Computed values

## Zn2Cd3S3Te2 (R3m)
r2SCAN results
atomic volume: 26.6 Å³/atom

## Sc2SnO5 (Cmc2_1)
HSE12 results
atomic volume: 11.7 Å³/atom